compound; symmetry; case; functional; absolute Seebeck coefficient S(T = 600 K) at doping level N = 1e+18 cm⁻³ [uV/K]; absolute Seebeck coefficient S(T = 600 K) at doping level N = 1e+19 cm⁻³ [uV/K]; absolute Seebeck coefficient S(T = 600 K) at doping level N = 1e+20 cm⁻³ [uV/K]; absolute Seebeck coefficient S(T = 600 K) at doping level N = 1e+21 cm⁻³ [uV/K]
Mg2CdZnO4; I-42m; free holes; r2SCAN + spin-orbit coupling; 789; 591; 394; 209